DFT results

compound, system, method, remark, principal ¹¹B hyperfine value (smallest in size) [MHz], principal ¹¹B hyperfine value (middle in size) [MHz], principal ¹¹B hyperfine value (largest in size) [MHz], core-polarization part of the isotropic ¹¹B hyperfine coupling [MHz]
zinc-blende boron nitride, "interstitial N (N_i), charge 0, spin 1/2, about D2 symmetry, nucleus: B with 4 N at 1.56 to 1.59 Å, 2.84 Å from the atom with the most spin, mean of 4 alike", HSE, in a test radical the isotropic part was over 25% off the all-electron value, -0.03, -0.40, 2.27, 0.09